InGa3Se5 [P3m1] by r2SCAN+rVV10 => shear elastic modulus 19 GPa, elastic modulus 48 GPa
MgHfB3 [R-3m] by r²SCAN => shear elastic modulus 104 GPa, elastic modulus 255 GPa
Ca5O(PO4)3 [P63/m] by r²SCAN => shear elastic modulus 43 GPa, elastic modulus 111 GPa
LaBiNiGeO6 [R3] by r2SCAN+U => shear elastic modulus 76 GPa, elastic modulus 196 GPa
Cs6NaPb5Br18 [P-1] by r2SCAN+rVV10 => shear elastic modulus 7 GPa, elastic modulus 18 GPa
Mg3Ag8Be [Amm2] by GGA-PBEsol => shear elastic modulus 21 GPa, elastic modulus 58 GPa
Lu15TaW7TcO48 [P1] by r²SCAN => shear elastic modulus 85 GPa, elastic modulus 219 GPa
ZrZn3 [P63/mmc] by r²SCAN => shear elastic modulus 43 GPa, elastic modulus 114 GPa